Computed values

homoepitaxial Mo adatom on Mo(211)
functional: r2SCAN+rVV10
remark: the slab's magnetism may be an artefact
distance to the nearest Mo atom (at its lowest site): 2.39 Å
height above the clean surface's outermost atom (at its lowest site): 1.10 Å
Bader charge (at its lowest site): -0.19 e
magnitude of its Hirshfeld spin moment (at its lowest site): 0.03 μB